crystal	space group	functional	lanthanum 5d density of states at the Fermi energy per eV per lanthanum atom	lanthanum 4f density of states at the Fermi energy per eV per lanthanum atom	copper 3d density of states at the Fermi energy per eV per copper atom	arsenic 4s density of states at the Fermi energy per eV per arsenic atom	arsenic 4p density of states at the Fermi energy per eV per arsenic atom	oxygen 2p density of states at the Fermi energy per eV per oxygen atom
As1 Cu2 La2 O2 Te1	P4mm	r²SCAN	0.054	0.021	0.24	0.012	0.71	0.022